DFT results

The 24 Ga atoms in InGaZnO4 quenched into the amorphous state at 270 K ps⁻¹ (quenched, defect-free, sample ID 7) was studied in DFT (r2SCAN) (remark: not checked against measurements; a learned potential made the glass), where its mean initial-state Ga 1s binding-energy shift (of the 18 bonded to 4 O, relative to the mean of all) equals 0.01 eV and its mean initial-state Ga 1s binding-energy shift (of the 6 bonded to 5 O, relative to the mean of all) equals -0.03 eV.